Formula	Space group	System	Theory	Result	expt.
monoclinic GaInCs$_6$Sb$_4$	#11	-	r2SCAN meta-GGA	cell volume per atom 50.3 Å3/atom	-
spinel Fe$_2$ZnO$_4$	-	-	HSE06, on the structure from r²SCAN+U, of the electrons alone, at long wavelengths	n 2.180; Δn 0.000	refractive index 2.36 (franklinite, at 671 nm, approximate, Li light, natural mineral)
tetragonal Y$_4$Sb$_3$Te$_5$	#115	spin-orbit: if heavy	Ziman's formula (on r²SCAN's electron-phonon coupling, with PBEsol's spin-orbit correction)	temperature coefficient of the phonon-limited resistivity at room temperature (r2SCAN, with any spin-orbit correction) 0.348 % per K	-
trigonal SnInBiGeTe$_6$	#147	temperature: 900, bands: hse06, carriers: electrons, doping: 19	phonons at Γ and the response to a field (r²SCAN+rVV10)	static permittivity entered in the AMSET transport calculation 24.6; effective polar optical phonon energy 15 meV	-